DFT results

formula & symmetry & case & method & result \\
\hline
rhombohedral Cs$_6$TlPb$_8$ & R$\bar{3}$, No. 148 & element: Pb & r²SCAN, initial state alone & mean Pb 4f7/2 core-electron binding energy (CEBE) neglecting final-state effects 136.70 eV; span of 4f7/2 core-level energies over all lead sites without final-state effects 0.05 eV \\
orthorhombic KLiO & Cmce, No. 64 & - & a calculation of effective masses (r²SCAN on HSE06's structure, without spin-orbit coupling) & avg. m$_h$* 3.82 mₑ; m*$_{DOS}$,e 0.48 mₑ; lightest principal electron mass 0.38 mₑ; m*$_e$ along the heaviest axis 0.55 mₑ; CB to CB+1 separation ΔE at the CBM k-point 1.35 eV; density of states effective mass of holes m$_{dh}$ 15.74 mₑ \\